Mo3V2TiB4(122) (Amm2) / r2SCAN meta-GGA / specific surface energy 3.22 J m-2
Ga3Au5Ba (Cmcm) / r2SCAN meta-GGA / net magnetic moment μ 0.00 μB/atom
Na2InAlS4 (I-4) / HSE06 hybrid DFT / computed smallest direct gap 3.77 eV
SmNaO2 (I41/amd) / r2SCAN meta-GGA (remark: 4f moments left out) / net magnetic moment μ 0.00 μB/atom
Lu4Al2O9 (P21/c) / r2SCAN meta-GGA / mass density 7.70 g/cm^3 / E_hull (compound itself excluded from the hull) 41 meV atom⁻¹ / cohesive energy 7.00 eV/atom
Zr2MgO5 (Cmcm) / G0W0 with the Bethe-Salpeter equation (from r2SCAN) / lowest direct excitonic transition energy from G₀W₀ and the Bethe–Salpeter equation 6.02 eV / computed exciton binding energy included in the optical gap 0.99 eV
Pt6TaY (P4/mmm) / r2SCAN meta-GGA / V/N 16.4 Å³/atom
In2CdSe2S2 (F-43m) / r2SCAN meta-GGA / formation energy from the elements -0.75 eV/atom